optB88-vdW//rev-vdW-DF2 gives HCOOH(a) → HCOO(a) + H(a) on Ru(0001) precovered with 1.3 hexafluoroacetylacetonato ligands/nm² (1.59 nm² cell, hfac: hexafluoroacetylacetonate) (remark: the same calculation in rev-vdW-DF2 missed its lab check on clean surfaces' barriers) a reverse activation barrier from the separately adsorbed products of 1.43 eV.
RPBE//rev-vdW-DF2 predicts that the reaction SiH4* → SiH3* + H* on Mo(110) precovered with 2.7 N(CH3)2 per nm² (1.12 nm² cell) has a reverse activation barrier from the separately adsorbed products of 0.42 eV and an energy of the transition state relative to the gas-phase reactant of -1.80 eV.
optB88-vdW//rev-vdW-DF2 gives the reaction H2* → 2 H* on Ir(211) precovered with 2.2 hfac per nm² (1.82 nm² cell, hfac: hexafluoroacetylacetonate) (remark: the same calculation in rev-vdW-DF2 missed its lab check on clean surfaces' barriers; the saddle is mainly another motion than the bond's breaking) a reverse activation barrier from the separately adsorbed products of 0.81 eV.
RPBE//rev-vdW-DF2 predicts that H transfer to the surface (Si₃H₈* → SiH₃SiHSiH₃* + H*) on the Si-terminated (112) slab of tetragonal WSi₂ with a preadsorbed O layer of 12.9 atoms nm⁻² (slab area 1.24 × 10⁻¹⁴ cm² per cell) (remark: the surface itself rearranges; may include a further rebuilding of the surface) has a reverse activation barrier from the separately adsorbed products of 1.71 eV and an energy of the transition state relative to the gas-phase reactant of 1.86 eV.